crystal; symmetry; system; theory; remark; result
TiN(001)/m-ZrO2(010)/TiN(001) (+5.5 O/nm²); -; model's only O atom bonded to three Zr and one Ti in the monoclinic ZrO2(010) in a stack; PBEsol on r²SCAN geometries; "atoms' shifts narrowly missed their lab check; one small model of the interface; the shift's zero is unsure by a few tenths of an eV"; initial-state O 1s binding-energy shift (relative to the mean line 3 to 5.5 Å from the metal in the monoclinic ZrO2(010)) 0.10 eV
ZnInGaO4; R3m; B on Zn's site, ordered model, charge +1; r²SCAN; -; "B self-force constant along the softest principal axis 19.0 eV/Å²; on-site force constant of B along the intermediate principal axis 19.0 eV/Å²; on-site spring constant k_max of boron in the direction of greatest stiffness 20.4 eV/Å²"
reaction CClBr⁺(g) → CBr(g) + Cl⁺(g); -; -; ωB97M-V//ωB97X-D3(BJ); not checked against measurements; fragmentation energy at 0 K 7.44 eV
gaseous Re(OMe)⁻; -; anion of: methoxorhenium; ωB97M-V//ωB97X-D3(BJ); -; ground-state spin multiplicity (2S + 1) 6
clean (0001) facet of Ru; -; "reaction TiCl4 → TiCl3* + Cl* at a full inhibitor layer of bis(dimethylamino)dimethylsilane (bound by SiMe2(NMe2)2 → SiC6H17N2* + ½ H2; 1.9 per nm²), less one molecule per cell,, A = 1.57 nm², P = 10 Pa"; transition-state theory on optB88-vdW//r²SCAN+rVV10; "not checked against measurements; the product can fall back, so it assumes a further step that takes 1 s; with estimated vibrations"; "log₁₀ of the net reaction rate per surface site (s⁻¹) at 150 °C, side reactions ignored 1.2; log₁₀ of the net reaction rate per surface site (s⁻¹) at 250 °C, side reactions ignored 1.1; log₁₀ of the net reaction rate per surface site (s⁻¹) at 350 °C, side reactions ignored 1.1"
amorphous SiN:H network in which H makes up 20% of the atoms (Si44N62H26 cell); -; reaction Si-N + NH3 → Si-NH2 + H-N of one molecule with one Si-N bond, single typical site: bond length 1.75 Å, Si under attack with 4 N neighbors, departing N with 3 Si neighbors and angles to the bond of 116° and 125°; rev-vdW-DF2 on r²SCAN+rVV10 geometries; "the same calculation in r2SCAN+rVV10 missed its lab check on reaction energies; the glass is a bond-switching model; the attacked bond doesn't fully break"; overall reaction energy from the free gas molecule and guest-free glass to the product (negative if downhill) 2.00 eV
aqueous [BF2(OH)2]⁻; -; tetrahedral, singlet; ωB97M-V/SMD//B3LYP-D4 with no outer waters; -; "B-F bond order (Wiberg) 0.67; Wiberg index for the boron–hydroxide bond 0.81"
aqueous Ge–H oxidation of germanium, modeled as a GeH(GeH3)2-H cluster, with H2O2 as the oxidant; -; 1 further explicit water, etchant at 1 mol/L, one-step oxidation; LC-ωPBE-D3(BJ)/SMD//B3LYP-D4; this method missed its lab check; "free energy of the pre-reaction complex with respect to the isolated reactants at 25 °C 28.2 kJ mol⁻¹; ΔG‡ relative to separated reactants (Ge-O and H-O forming, Ge-H and O-O breaking, 25 °C) 187.6 kJ mol⁻¹; G(product complex) − G(separated reactants) at 25 °C -336.7 kJ mol⁻¹"
isolated neutral B–P atom pair; -; lowest-energy state found, with respect to the isolated atoms; scalar-relativistic MP2; not checked against measurements; "interaction energy at a separation of 0.8 Å 53.54 eV; interaction energy at a separation of 0.9 Å 34.76 eV; interaction energy at a separation of 1 Å 21.37 eV; interaction energy at a separation of 1.1 Å 11.88 eV; interaction energy at a separation of 1.2 Å 5.482 eV; interaction energy at a separation of 1.3 Å 1.416 eV"
amorphous SiO2 with 4.1 OH per 100 Å² of surface; -; reaction O-H* + SiH2(NEt2)2 → O-SiH2(NEt2)* + HNEt2 (SiH2(NEt2)2 = bis(diethylamino)silane), A = 1.45 nm², P = 10 Pa; transition-state theory on HSE06-D3(BJ)//r²SCAN+rVV10; "r2SCAN+rVV10 missed its lab check on sticking probabilities; one patch of a glass that a learned potential made; the reference surface relaxed to a lower form; the slab has a lower form"; "Arrhenius E_a of the reaction from the adsorbed state at 250 °C 0.45 eV; common logarithm of the forward reaction rate coefficient (per second, from the adsorbed state) at 250 °C 7.1; log10 of the rate constant of the reverse reaction in s⁻¹ at 250 °C 4.2; log10 γ (γ = reaction probability per collision) at 250 °C -1.3"
gas-phase reaction SeMe2 → SeMe + Me; -; -; PBE0-D3(BJ); -; "bond strength as the dissociation enthalpy at T = 298 K 257.8 kJ mol⁻¹; reaction entropy change at 298 K, 1 bar 149 J/(mol K)"
perovskite PbTiO3; -; (001) film at +3% biaxial strain, space group Amm2, pseudocubic axes a ≤ b, single domain at 0 K and fixed strain; LDA; "the same calculation in r2SCAN+rVV10 missed its lab check; functionals give different space groups; the cell is polar, so this may be a frozen ferroelectric's response"; "out-of-plane dielectric constant between fields of ±1 MV/cm 113; P(1 MV/cm) − P(0) along the film normal 9.89 μC/cm2; out-of-plane W_st at 1 MV/cm 4.91 J/cm³"
(11-20) 180° domain wall in wurtzite Al0.833Sc0.167N; -; armchair domain wall, single random-alloy snapshot (240 sites); r²SCAN+rVV10; -; "single-domain lattice constant a 3.180 Å; unit-cell parameter c in the single-domain state 5.001 Å"
polar orthorhombic (Pca21) ZrO2 with uncompensated vacancies on 6.25% of the O sites; -; stress-free, Zr32O60 cell, uniform polarization reversal through the tetragonal structure; PBEsol; "not checked against measurements; probably an upper bound"; ferroelectric switching barrier 45.3 meV per formula unit
gaseous HfF4(py)⁺; -; doublet, in loosely held pieces, cation of: tetrafluoro(pyridine)hafnium; ωB97X-D3(BJ); -; zero-point energy 2.625 eV
loss of F⁻ from gaseous TiF2(NH3)⁻ to give TiF(NH3); -; -; ωB97M-V//ωB97X-D3(BJ); "not checked against measurements; spin-contaminated; a ground state's spin is unsure"; fragmentation energy at 0 K 3.65 eV
isolated neutral P–Os atom pair; -; lowest state identified, spin-unrestricted SCF; scalar-relativistic r²SCAN; -; "mean-square total spin ⟨S²⟩ at a distance of 0.6 Å 3.76; mean-square total spin ⟨S²⟩ at a distance of 0.7 Å 3.76; mean-square total spin ⟨S²⟩ at a distance of 0.8 Å 3.76; mean-square total spin ⟨S²⟩ at a distance of 0.9 Å 0.76; mean-square total spin ⟨S²⟩ at a distance of 1 Å 0.77; mean-square total spin ⟨S²⟩ at a distance of 1.1 Å 0.75"
the gas-phase reaction BCl2(hfac) → BCl2 + hfac; -; hfac: hexafluoroacetylacetonato; r²SCAN-D4//PBE0-D3(BJ); not checked against measurements; bond strength as the dissociation enthalpy at T = 298 K 513.0 kJ mol⁻¹
zirconium(IV) oxide; #137; Mn at the Zr position (MnZr), Δμ_i = 0 for all elements, relative to the elemental phases; HSE06; "a hybrid suits this metal reservoir poorly; not checked against measurements"; "formation energy with the Fermi level at midgap 5.65 eV; equilibrium charge state for a mid-gap Fermi level -2 e; formation energy in the +3 charge state with the Fermi level at the valence band maximum 5.00 eV; formation energy in the +2 charge state with the Fermi level at the valence band maximum 5.15 eV; formation energy in the +1 charge state with the Fermi level at the valence band maximum 5.76 eV; formation energy in the 0 charge state with the Fermi level at the valence band maximum 6.68 eV"
HfO2; Pca21; interstitial O, charge +1, spin 1/2, about C1 symmetry, nucleus: Hf with 8 O at 2.04 to 2.30 Å, 2.19 Å from the atom with the most spin; DD-PBE0 on HSE06 geometries; "this charge is never the stable one; the electron may be partly the host's own"; atomic spin population (Voronoi partitioning) -0.007 electrons
gaseous AlH(NEtMe2); -; name: (ethyldimethylamine)hydridoaluminium; ωB97M-V//ωB97X-D3(BJ); "not checked against measurements; more diffuse functions might bind the anion more; the ion is at best metastable; a dipole-bound anion wouldn't show in this basis"; AEA (anion consists of loosely bound fragments) -0.45 eV
amorphous In-Ga-Zn oxide (In:Ga:Zn = 2:2:1); -; "In atom (with a share of the trapped electrons; neighbours O at 2.11, 2.16 and 2.34 Å; nearest metal Ga at 2.65 Å; 2.75 Å from the defect) at interstitial H (charge -1; as a hydroxyl; nearest metals Ga at 2.3 Å, In at 2.5 Å, In at 2.7 Å, In at 2.9 Å and Zn at 3.2 Å)"; LAK ΔSCF on r²SCAN geometries; "not checked against measurements; a learned potential made the glass; metals trap two of the electrons, and in HSE06 such forms are almost never as stable as charge +1; without the cell's charged background, about 0.2 eV higher per unit of positive charge"; ΔE_B(In 3d) with respect to the pristine-film In average 0.04 eV
uncovered (110) face of tungsten; -; "surface W atom (bonded to H and 10 W, and to P of the adsorbate; level with the adsorbate-free surface's top heavy atom; one of 2 alike) beside reacted PH3 (split into HP (on W) and 2 × H (on W)), 0.88 nm⁻² coverage"; r²SCAN+rVV10; other products may be lower; "W–H bond length 2.00 Å; W-W bond length (min) 2.69 Å; W-W bond length (max) 3.36 Å; d(W–P_ads) 2.39 Å"
gas-phase reaction HCOCl⁻ (weakly bound complex) → CHCl⁻ + O; -; -; ωB97M-V//ωB97X-D3(BJ); not checked against measurements; fragmentation energy at 0 K 7.21 eV
amorphous Ta2O5 with 4.7 OH per 100 Å² of surface; -; "reaction O-H* + Hf(NMe2)4 → O-Hf(NMe2)3* + HNMe2 (Hf(NMe2)4 = tetrakis(dimethylamido)hafnium) at a full inhibitor layer of (dimethylamino)trimethylsilane (bound by SiMe3(NMe2) + H* → SiC3H9* + C2H7N; 3.9 per nm²), lateral cell area: 1.27 nm²"; rev-vdW-DF2//r²SCAN+rVV10; "not checked against measurements; from a constrained structure, not a true saddle; one patch of a glass that a learned potential made; the slab has a lower form"; "apparent barrier (transition state vs. separated reactants) 4.98 eV; activation barrier from the adsorbed state 5.60 eV"
gaseous COI2; -; name: diiodooxocarbon; PBE0-D3(BJ)//ωB97X-D3(BJ); -; "VIE 9.50 eV; AIE 9.43 eV"
isolated neutral Fe–As atom pair; -; lowest state identified, spin-unrestricted SCF; scalar-relativistic r²SCAN; -; "number of unpaired electrons (n_α − n_β) at r = 0.6 Å 1; number of unpaired electrons (n_α − n_β) at r = 0.7 Å 3; number of unpaired electrons (n_α − n_β) at r = 0.8 Å 3; number of unpaired electrons (n_α − n_β) at r = 0.9 Å 3; number of unpaired electrons (n_α − n_β) at r = 1 Å 3; number of unpaired electrons (n_α − n_β) at r = 1.1 Å 1"
gas-phase dissociative electron attachment e⁻ + ZnEt2(py) → ZnEt(py) + C2H5⁻; -; py: pyridine; ωB97M-V//ωB97X-D3(BJ); not checked against measurements; reaction threshold energy from thermochemistry at 0 K 3.00 eV
disordered RuO2 on Ru(0001) with an OH density of 3.8 nm⁻² (ruthenium native-oxide model); -; "reaction Ru(tmm)(CO)3 → Ru(tmm)(CO)2* + CO* (and then CO leaves to the gas; Ru(tmm)(CO)3 = tricarbonyl(trimethylenemethane)ruthenium), lateral cell area: 1.57 nm²"; optB88-vdW//r²SCAN+rVV10; "r2SCAN+rVV10 missed its lab check on barriers; includes a change of the surface's moments; its electronic state is in doubt; one patch of a glass that a learned potential made; the adsorbed molecule has a nearly broken bond"; activation barrier from the adsorbed state 1.01 eV
SiH3Cl on the Si-precovered (16.9 atoms nm⁻²), Si-terminated tetragonal MoSi2(112) surface; -; simulation cell of 1.24 nm² in the surface plane; rev-vdW-DF2; "this method missed its lab check on clean surfaces; the surface itself rearranges; the layer rearranges into a lower form than its reference; the layer has a lower arrangement that the search missed"; "chemisorption or physisorption energy (negative if bound) -0.38 eV; adsorption energy difference from the bare surface (positive if weaker) -0.04 eV"
a parallel bilayer of boron phosphide on MoS2 midway between AbA Bc and AbA Ca stacking; -; sites lettered from the bottom, anions in capitals, strained to a common lattice; HSE06-D3(BJ) on r²SCAN+rVV10 geometries; "not checked against measurements; sensitive to the layer spacing, which this method didn't relax"; energy relative to AbA Bc stacking 34.18 meV per unit cell
bulk tetragonal (P4mm) BaTiO3; -; at -2% biaxial strain in its (001) plane; PBEsol on r²SCAN+rVV10 geometries; not checked against measurements; optical permittivity normal to (001) 5.27